When the As_Si defect in Pd₁₃Si₂ (P1̄) (1-in-4 replacement) is calculated with PBEsol, the substitution energy E_sub is 1.06 eV.